SrTa<sub>4</sub>O<sub>11</sub> (No. 182), uniaxial strain ∥ [1-100]: +2% / r²SCAN / calculated energy gap: 4.0 eV
Ta<sub>4</sub>InSnC<sub>2</sub> (No. 187) / PBEsol / min. optical phonon freq. at Γ (imag. as negative): 53.57 cm-1
AsSb (No. 186) / HSE06+D3(BJ) / density of electronic states g(E) within roughly 0.2 eV on either side of the Fermi level: 0.316 states/eV per atom / mean magnitude of the group velocity on the Fermi surface: 4.395 10⁵ m/s
W<sub>2</sub>RuPt<sub>9</sub> (No. 123) / r2SCAN-L / formation energy from the elements: 0.0 eV per atom
Mg<sub>4</sub>Nb<sub>2</sub>O<sub>9</sub> (No. 176) / evGW0@PBEsol / calculated lowest direct bandgap: 6.533 eV
Ni<sub>2</sub>BiSbAs<sub>2</sub> (No. 4) / PET-OMat-S (machine-learned potential) / bulk modulus B: 92 GPa
TiPt4Al3 (P4/mmm) / BLYP (remark: doubtful: it includes the strain energy of another functional's geometry) / formation energy from the elements: -0.9 eV per atom
Co<sub>2</sub>Pt<sub>2</sub>Ni<sub>3</sub> (No. 12), uniaxial strain ∥ [010]: +0.8% / PBEsol+DMFT / largest screened d-shell local moment in the paramagnetic phase: 1.180 μB / maximum instantaneous local moment of a d shell: 1.750 μB / quasiparticle mass renormalization: 2.376
Ta2TiSiC4 (P3m1), P3m1 order with 20% unlike pairs / HSE06 (remark: doubtful: it includes the strain energy of another functional's geometry) / E<sub>rel</sub> (reference: P3m1 ordering, 40% unlike pairs): -14.56 meV/atom
Na3PTe4 (Pmn21) / HSE06 / mean atomic volume: 33 Å3/atom
Al<sub>2</sub>S<sub>3</sub> (No. 109) / MACE-MPA-0 (machine-learned potential) / bulk modulus B: 32 GPa
Ni5GaP (P4/mmm) / PBEsol / bulk modulus B: 212 GPa
Cd2SSe (Pmmn) / MS0 (remark: doubtful: it includes the strain energy of another functional's geometry) / ΔE relative to the I41/amd configuration: -1.356 meV/atom
Rb<sub>2</sub>ZnSnTe<sub>4</sub> (No. 121) / PBEsol (remark: without LO-TO splitting) / highest optical phonon frequency at Γ: 196 cm-1
Bi<sub>3</sub>Se<sub>4</sub> (No. 166) / mBEEF / density of electronic states g(E) within roughly 0.2 eV on either side of the Fermi level: 0.397 states/eV per atom
MgSc2Co (P4/mmm) / PBEsol+DMFT / largest screened d-shell local moment in the paramagnetic phase: 0.466 μB / maximum instantaneous local moment of a d shell: 1.475 μB / quasiparticle mass renormalization: 1.491
Mo<sub>2</sub>Cr<sub>3</sub>C<sub>2</sub> (No. 12), uniaxial strain ∥ [100]: +2.4% / PBEsol / energy difference ΔE with respect to the unstrained lattice: 5.294 meV/atom / uniaxial tensile stress (negative in compression): 6.991 GPa
SrGaSiH (No. 156) / SOGGA (remark: doubtful: the differences between the cells may be largely numerical noise or rounding; without LO-TO splitting) / highest optical phonon frequency at Γ: 1098 cm-1
Ag<sub>3</sub>Mn<sub>3</sub>VS<sub>8</sub> (No. 166), +1.5% biaxial (0001) strain at constant perpendicular cell length / HSE06 / calculated energy gap: 0.0 eV
alpha-PbO2-type MgH<sub>2</sub>, uniaxial strain ∥ [010]: -0.8% / TM / m<sub>h</sub>* (harmonic average over directions): 1.158 m0 / energy difference ΔE with respect to the unstrained lattice: 0.230 meV/atom / uniaxial tensile stress (negative in compression): -0.744 GPa
C<sub>4</sub>H<sub>10</sub>Se (No. 1) / optB88-vdW / conduction-band effective mass: 1.00 m0
pyrite-type PbO<sub>2</sub> (No. 205) / AM05 / bulk modulus B: 146 GPa [experiment: PbO2 (III): bulk modulus 223 GPa]
Co<sub>4</sub>ZnSi<sub>3</sub> (No. 146) / OFR2 / density of electronic states g(E) within roughly 0.2 eV on either side of the Fermi level: 0.308 states/eV per atom / spin polarization around the Fermi energy: -12.82 % / highest spin moment of any atom: 0.595 μB
LaPtPdIn<sub>2</sub> (No. 129) / r²SCAN (remark: doubtful: it relaxed to a cell whose proportions differ from the given one's by over 8%) / density of electronic states g(E) within roughly 0.2 eV on either side of the Fermi level: 0.699 states/eV per atom